Calculated properties

1. Ru(0001)-p(2×2)-O (θ = 1/4, hcp sites), Ti atom (in C6H18N3Ti; bonded to 3 N, and to 2 O of the surface) of the adsorbed product of the step Ti(NMe2)4 → Ti(NMe2)3* + NMe2*, at a coverage of 0.99/nm²: r2SCAN ΔSCF on r2SCAN+rVV10 geometries (remark: its lab check passed, but had no case like this; its calibration, in a metal, may not carry over; the product may have lower forms; less sure for a transition metal in a compound) Ti 2p3/2 binding energy (referenced to the Fermi level, calibrated to one measured line) 455.39 eV
2. gaseous Zr(MeCp), name: (methylcyclopentadienyl)zirconium: CCSD(T)//ωB97X-D3(BJ) (remark: not checked against measurements) vertical photodetachment energy of the anion 0.87 eV